## K2CdGeO4 [#82], In substitutional on Ge (In_Ge), 1 of 4 replaced
PBEsol results
total spin moment m_s of the cell: 1 μB
maximum local spin moment: 0.146 μB

## MgAl2O4 [#63], Zr substitutional on Mg (Zr_Mg), 1 of 6 replaced
r2SCAN+D3(BJ) results
total spin moment m_s of the cell: 0.000 μB
maximum local spin moment: 0.043 μB

## RuO2 [Pa-3], Gd substituting for Ru, 1 in 8
HSE06 results
total spin moment m_s of the cell: 3.999 μB
maximum local spin moment: 6.892 μB

## Ga4Al2PAs5 [#146], neutral Al vacancy defect (v_Al) (site 2 of 2), cell size N_atoms = 48
r2SCAN results
remark: doubtful: the moment doesn't fit the electron count, so bands are partly filled on this k-mesh
total spin moment m_s of the cell: 2.25 μB
maximum local spin moment: 0.254 μB

## CaMn2NAs [#63], neutral Mn-on-As antisite defect (Mn_As), cell size N_atoms = 30
r2SCAN+rVV10 results
remark: doubtful: the moment doesn't fit the electron count, so bands are partly filled on this k-mesh
total spin moment m_s of the cell: 5.807 μB
maximum local spin moment: 3.695 μB

## LaSi2TaO8 [#82], N substitutional on O (N_O) (site 2 of 2), 1 of 32 replaced
PBEsol results
total spin moment m_s of the cell: 1 μB
maximum local spin moment: 0.462 μB

## Li2TlI3 [#115], neutral native I interstitial (I_i), cell size N_atoms = 48
rev-vdW-DF2 results
total spin moment m_s of the cell: 0.995 μB
maximum local spin moment: 0.233 μB

## Hf3GeO8 [#10], Y substitutional on Hf (Y_Hf) (site 1 of 2), 1 of 6 replaced
optB86b-vdW results
total spin moment m_s of the cell: 0.973 μB
maximum local spin moment: 0.553 μB

## Ga3PAs2 [P3m1], neutral P-on-Ga antisite (site 2 of 6), 36-atom cell
HSE06 results
remark: doubtful
total spin moment m_s of the cell: 0.000 μB
maximum local spin moment: 0.000 μB

## monoclinic Na3FeF6, neutral H interstitial (H_i), cell size N_atoms = 40
r2SCAN+rVV10 results
total spin moment m_s of the cell: 19 μB
maximum local spin moment: 4.115 μB

## orthorhombic perovskite SrSnO3 [#62], Al substitutional on Sn (Al_Sn), 1 of 8 replaced
PBEsol results
remark: doubtful: the moment doesn't fit the electron count, so bands are partly filled on this k-mesh
total spin moment m_s of the cell: 0.768 μB
maximum local spin moment: 0.114 μB

## Al6P4AsSb [#6], neutral native As interstitial (As_i), cell size N_atoms = 48
SCAN+rVV10 results
total spin moment m_s of the cell: 0.999 μB
maximum local spin moment: 0.170 μB

## pseudobrookite-type MgTi2O5, P substitutional on O (P_O) (next to 1 Mg and 3 Ti), 1 of 30 replaced
r2SCAN results
total spin moment m_s of the cell: 1 μB
maximum local spin moment: 0.456 μB

## SrTa2O6 [Pnma], In substituting for Sr, 1 in 4
PBEsol results
remark: doubtful: two programs disagree under PBEsol
total spin moment m_s of the cell: 0.167 μB
maximum local spin moment: 0.050 μB

## Ba2LuInSe5 [#4], neutral In vacancy defect (v_In), cell size N_atoms = 36
r2SCAN results
total spin moment m_s of the cell: 1 μB
maximum local spin moment: 0.376 μB

## ordered In0.25Ga0.75S [#160], neutral In vacancy defect (v_In), cell size N_atoms = 32
rVV10 results
remark: doubtful
total spin moment m_s of the cell: 0.926 μB